We ran an optimally tuned hybrid (PBE-based) on low-cristobalite GaPO<sub>4</sub> and found that its tuned amount of Fock exchange in the short range is 35.7 % and its spread of the Wannier function used for tuning is 1.61 Å².

We ran r2SCAN+rVV10 on Zn2Sb2S5 [Pnma] (no spin) and found that its average volume per atom is 23.7 Å³/atom.